{"compound": "Cs4In4PoTe3", "space_group": "I4mm", "method": "PET-MAD-S 1.6 (machine-learned potential)", "formation energy [eV per atom]": -0.69}
{"compound": "ordered Zr0.5Hf0.5Ir3", "space_group": "P4/mmm", "method": "PET-MAD-S 1.6 (machine-learned potential)", "formation energy [eV per atom]": -0.82}
{"compound": "Pt3Cu", "space_group": "P63/mmc", "method": "WC", "formation energy [eV per atom]": -0.06}
{"compound": "Ba2ZrHfO6", "space_group": "P4/mmm", "method": "r2SCAN", "formation energy [eV per atom]": -3.70}
{"compound": "YAgSSe", "space_group": "R-3m", "method": "optB88-vdW", "formation energy [eV per atom]": -1.41}
{"compound": "Au2Al", "space_group": "P-62m", "method": "HSE06", "formation energy [eV per atom]": -0.28, "observed": "Au2Al (γ): formation enthalpy -104.7 kJ/mol"}
{"compound": "TiO3", "space_group": "Cmcm", "method": "r2SCAN+D3(BJ)", "formation energy [eV per atom]": -2.33}
{"compound": "PdCu5", "space_group": "P-62m", "method": "LDA", "formation energy [eV per atom]": -0.04}
{"compound": "Hg2InAlCl4", "space_group": "Cm", "method": "r2SCAN", "formation energy [eV per atom]": -1.14}
{"compound": "Hf3MoC4", "space_group": "Cmmm", "method": "MACE-MPA-0 (machine-learned potential)", "formation energy [eV per atom]": -0.75}
{"compound": "Ca3Cu2Zn2P4", "space_group": "P-3m1", "method": "PBEsol", "formation energy [eV per atom]": -0.82}
{"compound": "Ba2SrWO6", "space_group": "Fm-3m", "method": "r2SCAN+D3(BJ)-ATM", "formation energy [eV per atom]": -3.01}
{"compound": "KTl3Br4", "space_group": "Pm-3m", "method": "PET-OMAD-S (machine-learned potential)", "formation energy [eV per atom]": -1.12}
{"compound": "RbKPdBr4", "space_group": "Pmmm", "method": "PBEsol", "formation energy [eV per atom]": -1.30}
{"compound": "Hf4N", "space_group": "Cmmm", "method": "LDA", "formation energy [eV per atom]": -0.90}
{"compound": "Ga4P2AsSb", "space_group": "P3m1", "method": "r2SCAN", "formation energy [eV per atom]": -0.36}